{"formula": "monoclinic zirconium dioxide", "sg": "P2_1/c", "case": "Nb-Ca pair (Nb(Zr)–Ca(Zr)), charge -1, atom: Nb with 7 O at 1.85 to 2.27 Å, part of the defect", "xc": "r2SCAN ΔSCF", "remark": "such values missed their lab check, which had only other elements", "core-level Nb 3d binding-energy shift (relative to Nb on Zr's site at charge +1) [eV]": -0.50, "initial-state part of the Nb 3d shift (relative to Nb on Zr's site at charge +1) [eV]": -0.55, "final-state (screening) part of the Nb 3d shift (relative to Nb on Zr's site at charge +1) [eV]": 0.05}